Simulation summary

Compound & Space group & Case & Theory & Remark & Result \\
\hline
the reaction CHC(C)NCHC* → CCHNCC* + CH* on Ni(111) & - & - & r2SCAN+rVV10//rev-vdW-DF2 & not checked against measurements & reaction energy (each species adsorbed separately) -0.18 eV \\
monoclinic ZrO2 & - & nitrogen replacing oxygen neighboring an oxygen vacancy, in its lowest form at each charge & r2SCAN meta-GGA & the supercell may bias an open shell's anisotropy; not checked against measurements & slope of the formation energy with tensile biaxial strain in the (001) plane (charge 0) 3 meV/%; slope of the formation energy with tensile strain under uniaxial stress along [100] (charge 0) -15 meV/% \\
CNH2(ads) → CNH(ads) + H(ads) on the Mo(110) surface & - & - & RPBE//rev-vdW-DF2 & not checked against measurements & reaction energy (each species adsorbed separately) -0.49 eV \\
monoclinic (P21/c) Hf0.5Zr0.5O2 where Al and Ce occupy 12.5% and 6.25% of the cation sites and compensating vacancies occupy 3.12% of the O sites & - & stress-free, one quasi-random Hf13Zr13Al4Ce2O62 cell & r2SCAN+rVV10 & - & effective coordination number of Ce 6.3; mean bond length of Ce 2.270 Å; effective coordination number of O 3.2; mean bond length of O 2.092 Å \\
a-SiO2 surface at a coverage of 4.1 OH/nm² & - & band of the antisymmetric Si-O stretch of O bonded to two Si (the lower in wavenumber of 2 such; one mode per cell) at the reacting site after the step O-H* + O-SiCl3* → (O)2SiCl2* + HCl (earlier: SiCl4 binds at O-H and loses Cl as HCl), 1.5 nm² cell & rev-vdW-DF2 & one small patch, and a learned potential made the glass; the product may have lower forms & mean length of the stretching bonds 1.658 Å \\
aqueous [Fe(C2H3N3)(H2O)5]³⁺ & - & octahedral, sextet, ligand bound by 1 ring N, protonated at ring N; ligand, in any protonation state: 1,2,3-triazole & ωB97M-V/SMD//B3LYP-D4 with 12 explicit outer waters & - & total intrinsic atomic orbital charge on the outer waters 0.92 e \\
cubic Cu & Fm-3m & C_i–S_Cu defect pair, 108-site supercell & RPBE on rescaled r2SCAN geometries & not checked against measurements; only an order of magnitude, with no vibrational entropy & log10 of the equilibrium pairing constant (the pairs' concentration over the product of the lone atoms', all per host atom, in dilute solution at 100 °C) 2.4; log10 of the equilibrium pairing constant (the pairs' concentration over the product of the lone atoms', all per host atom, in dilute solution at 400 °C) 1.7 \\
Si(100)-(2×1), with one Cl on each dimer atom & - & Si atom (in H2ISi; bonded to 2 H and I, and to Cl of the surface) of reacted SiH2I2 (split into ClH2ISi (with Cl from the slab, with no bond to the surface) and I (on Si)), coverage 0.85 per nm² & HSE06 ΔSCF on r2SCAN+rVV10 geometries & its lab check passed, but had no case like this; other products may be lower & core-level Si 2p3/2 binding energy (from the vacuum level of the adsorbate-free surface, calibrated to one measured line) 107.62 eV; core-level Si 2p3/2 binding-energy shift (relative to the substrate's own line) 2.55 eV \\
GeSi3 & P-4m2 & interstitial H, an ordered alloy, with the pure elements as reservoirs & HSE06 hybrid DFT & a lower state may be missing; not checked against measurements & formation energy with Fermi level in mid gap 1.40 eV; most stable charge with Fermi level in mid gap 1 e; formation energy with Fermi level at valence band top (charge +1) 0.93 eV; formation energy with Fermi level at valence band top (charge -1) 2.09 eV \\
the gas-phase ligand exchange PtCl2(CO)2 + SiH2I2 → PtClI(CO)2 + SiH2ClI & - & - & PBE0-D3(BJ)//ωB97X-D3(BJ) & not checked against measurements & reaction enthalpy at 298 K -48.8 kJ/mol \\
m-HfO2 & - & iron replacing hafnium, charge 0, spin 2, about C1 symmetry, nucleus: O with 1 Fe at 1.89 Å and 2 Hf at 2.08 to 2.09 Å, 1.89 Å from the atom with the most spin & r2SCAN on HSE06 geometries & the ground state is unsure & quadrupole coupling eQVzz/h of ¹⁷O -5.40 MHz; net spin on the atom (in its Voronoi cell) 0.013 electrons \\
Al2O3 glass & - & one Ne atom, at one cell's bottleneck, in a ring of 6 Al and 6 O atoms, centred 0.68 Å from the nearest atom of the undisturbed glass, closest contact Ne to O 2.17 Å, at the transition state & r2SCAN+rVV10 & a learned potential made the glass; bonds of the glass change & Bader charge of Ne -0.06 e; largest displacement of an atom of the glass 1.72 Å; strain energy of the glass 2.40 eV; strain energy that stays once the gas is removed 1.90 eV \\
hexagonal Ga1 N1 & P63mc & single N vacancy at an extrinsic stacking fault lying in the (0001) plane, charge +1 & r2SCAN meta-GGA & not checked against measurements & segregation energy (on the site nearest the fault plane, negative if bound, from the side of the polar fault on which the guest's energy is lower) 0.137 eV; segregation energy (on the lowest site near the fault, negative if bound, from the side of the polar fault on which the guest's energy is lower) 0.018 eV \\
Si(001)–Si4O5N2 interface & - & Si atom (bonded to 1 H at 1.49 Å, 2 O at 1.62 to 1.64 Å and 1 Si at 2.48 Å; bonded to the added H; 0.1 Å into the Si from the interface) at interstitial H (charge 0; spin moment 1 μB; 0.4 Å into the Si from the interface) in a stack & PBEsol ΔSCF on HSE06 geometries & atoms' shifts narrowly missed their lab check; one small model of the interface; the mean of any spin-split line; the frozen core made Si's shifts 12% too large in test molecules & core-level Si 2p binding-energy shift (relative to the mean line inside the Si without the defect) 1.77 eV \\
Ga2O3 in the amorphous phase & - & Ga atom (bonded to 5 O; to 6 O without the defect; 2.65 Å from the defect) at interstitial H (charge -1; as a hydroxyl; nearest metals Ga at 2.4 Å, Ga at 2.5 Å, Ga at 2.5 Å, Ga at 2.6 Å and Ga at 2.7 Å) & HSE06 on r2SCAN geometries & such values missed their lab check; a learned potential made the glass; metals trap two of the electrons, and in HSE06 such forms are almost never as stable as charge +1; includes a lasting rearrangement of the glass & quadrupole coupling C_Q of ⁷¹Ga 20.0 MHz \\
reaction TiNI* + H* → TiN* + HI* on N/Ti-terminated TiN(100) & - & - & RPBE//rev-vdW-DF2 & this method puts whole depositions too far uphill & reaction energy (each species adsorbed separately) 2.28 eV \\
amorphous phase of In-Ga-Zn-O with 1:2:1 cation stoichiometry & - & Zn atom (bonded to 5 O; to 4 O without the defect; 3.38 Å from the defect) at interstitial H (charge -1; as H on metal; nearest metals Ga at 1.7 Å, In at 2.1 Å, In at 2.4 Å, Zn at 2.8 Å and In at 3.0 Å) & r2SCAN meta-GGA & such values missed their lab check; a learned potential made the glass; usually not the lowest form at this charge; includes a lasting rearrangement of the glass; the sign means little, as η is near 1 & quadrupole coupling C_Q of ⁶⁷Zn 24.1 MHz; field-gradient asymmetry η 0.92 \\
tetragonal Pd1 Sn3 Sr1 & I4mm & r2SCAN structure & PBEsol + Boltzmann transport with a constant mean free path & not checked against measurements & transverse orbital magnetoresistance Δρ/ρ (averaged over three axes, with field times mean free path at 100 T nm) 2.7 %; transverse orbital magnetoresistance Δρ/ρ (averaged over three axes, with field times mean free path at 1000 T nm) 62 %; longitudinal orbital magnetoresistance Δρ/ρ (averaged over three axes, with field times mean free path at 100 T nm) 1.5 %; longitudinal orbital magnetoresistance Δρ/ρ (averaged over three axes, with field times mean free path at 1000 T nm) 24 % \\
Ti5Si3 & P63/mcm & 0.2 at.% excess Si & r2SCAN + transition-state theory with r2SCAN vibrations & this method missed its lab check on diffusion in compounds; a lower path may exist & Arrhenius activation energy at 300 °C of the net-transport (not tracer) diffusivity of Ti (in the basal plane) 4.88 eV; log10 of the net-transport (not tracer) diffusivity of Ti in cm²/s at 100 °C (in the basal plane) -67.1; log10 of the net-transport (not tracer) diffusivity of Ti in cm²/s at 300 °C (in the basal plane) -44.0; log10 of the net-transport (not tracer) diffusivity of Ti in cm²/s at 400 °C (in the basal plane) -37.7; prefactor of the net-transport (not tracer) diffusivity of Ti (in the basal plane) 0.08 cm²/s; activation volume of the net-transport (not tracer) diffusivity of Ti (in the basal plane) 1.29 atomic volumes \\
W(110) bearing 0.9 terrace Cl per nm² & - & etch step *WCl + *Cl → WCl2(g) (the W is an adatom, and takes Cl from the terrace), 1.13 nm² cell & rev-vdW-DF2//r2SCAN+rVV10 & not checked against measurements & reaction energy (to the adsorbed products, before desorption) -0.09 eV \\
gaseous GaMe(NMe2)2 & - & name: bis(dimethylamido)(methyl)gallium & binary-encounter-Bethe (BEB) theory on Hartree-Fock orbitals with an ωB97M-V threshold & not checked against measurements & electron-impact ionization rate coefficient (Maxwellian electrons, kT = 2 eV) 7.5e-16 m³/s; electron-impact ionization rate coefficient (Maxwellian electrons, kT = 3 eV) 4.8e-15 m³/s; electron-impact ionization rate coefficient (Maxwellian electrons, kT = 5 eV) 2.8e-14 m³/s; electron-impact ionization rate coefficient (Maxwellian electrons, kT = 10 eV) 1.4e-13 m³/s \\
underdense amorphous InGaZnO4 of density 5.24 g/cm³ & - & In atom (with a share of the trapped electrons; neighbours O at 2.12, 2.29 and 2.41 Å; nearest metal Ga at 3.07 Å; 4.04 Å from the defect) at interstitial H (charge -1; as a hydroxyl; nearest metals Ga at 2.4 Å, Zn at 2.5 Å, Ga at 3.1 Å, Ga at 3.6 Å and Zn at 3.6 Å) & r2SCAN meta-GGA & such values missed their lab check, which had only other elements; a learned potential made the glass; it may ionize in a larger cell; metals trap two of the electrons, and in HSE06 such forms are almost never as stable as charge +1; includes a lasting rearrangement of the glass & quadrupole coupling C_Q of ¹¹⁵In -295 MHz; field-gradient asymmetry η 0.75 \\
tetragonal (P42/nmc) phase of Hf0.75Zr0.25O2 doped with Ga on 6.25% of cation sites, with 1.56% of the O sites vacant for charge compensation & - & stress-free, one quasi-random Hf23Zr7Ga2O63 cell & DFT-LDA & not checked against measurements; the tetragonal cell is distorted, and is tetragonal only on average; the cell is held, and may deform if free & mean optical permittivity 5.16 \\
gas-phase reaction Mo(O)Et4 → Mo(O)Et3 + Et & - & - & r2SCAN-D4//PBE0-D3(BJ) & - & bond dissociation enthalpy at 298 K 130.4 kJ/mol \\